{"formula": "hydroxylated α-cristobalite SiO2(101) (single silanols, 4.9 OH/nm²)", "case": "band of the Mo-Cl stretch of Cl bonded to Mo (mixed with the skeletal bend at Mo bonded to Cl and three O; one mode per cell) at the reacting site after the step O-SiMe3* + MoO2Cl2 → O-MoO2Cl* + SiMe3Cl (earlier: SiMe3(NMe2) binds at O-H and loses NMe2 as HNMe2), 1.6 nm² supercell", "xc": "r2SCAN+rVV10", "remark": "the product may have lower forms", "mean length of the stretching bonds [Å]": 2.278, "Cartesian force constant between the bond's two atoms (along the bond) [eV/Å²]": 14.4}